Simulation summary

CsCaCrF6 (Imma); r2SCAN+U shifted to the HSE06 gap; long-wavelength limit of the optical refractive index n∞: 1.46; electronic part of the relative permittivity (εel): 2.14; n(589 nm): 1.47; birefringence in the long-wavelength limit: 0.010; Δn(589 nm): 0.011; Abbe number: 80
Sr2Ca3Mg (No. 65); r2SCAN meta-GGA; L* value: 87; a*: 0.00; colour coordinate b*: 9; colour coordinate C* (CIELAB): 9
MnCuZn2 (Fm-3m); r2SCAN meta-GGA; K0: 114 GPa
Cs2ThSnTe4 (No. 10); r2SCAN+rVV10; effective mass of electrons: 0.73 m₀
LaYNi2Si4 (Amm2); r2SCAN meta-GGA; ħω_p: 4.39 eV; RMS Fermi velocity: 5.87 ×10⁵ m/s; figure of merit ρ0λ: 15.8 ×10⁻¹⁶ Ω m²; minimum plasma frequency: 3.46 eV; plasma frequency along the direction where it is highest: 4.88 eV; resistivity scaling figure of merit ρλ for the best axis: 13.0 ×10⁻¹⁶ Ω m²
Mn3Pt4Al (No. 139); r2SCAN meta-GGA; average volume of manganese atoms by Bader partitioning: 10.2 Å³; average volume of platinum atoms by Bader partitioning: 20.4 Å³; average volume of aluminum atoms by Bader partitioning: 5.3 Å³
Ag2ZnPdF6 (P21/c); r2SCAN with spin–orbit coupling; spin splitting ΔEVB: 0.00 meV; spin-splitting parameter α of the valence band: 0.00 eV Å; conduction band spin-splitting energy: 0.00 meV; spin-splitting coefficient α for conduction electrons: 0.00 eV Å
Sr3Pd2Ge3 (No. 63); r2SCAN meta-GGA; volume per atom: 24.3 Å3/atom
Al2S3 (I41/amd); r2SCAN meta-GGA; average partial charge on aluminum by Bader partitioning: 2.36 e; average partial charge on sulfur by Bader partitioning: -1.58 e
Zr6Pd2O (No. 14); r2SCAN meta-GGA; Zr 4d contribution to N(EF) in states per eV per Zr atom: 0.78; Pd 4d contribution to N(EF) in states per eV per Pd atom: 0.16; O 2p contribution to N(EF) in states per eV per O atom: 0.044
TbCuAs2 (No. 129); r2SCAN meta-GGA; interband imaginary permittivity ε″ at 0.5 eV: 24; interband imaginary permittivity ε″ at 0.75 eV: 19; interband imaginary permittivity ε″ at 1 eV: 12; interband imaginary permittivity ε″ at 1.25 eV: 11; interband imaginary permittivity ε″ at 1.5 eV: 11; interband imaginary permittivity ε″ at 2 eV: 12
LaAgTeSe (No. 166); r2SCAN with spin–orbit coupling; spin splitting ΔEVB: 0.00 meV; spin-splitting parameter α of the valence band: 0.00 eV Å; conduction band spin-splitting energy: 0.00 meV; spin-splitting coefficient α for conduction electrons: 0.00 eV Å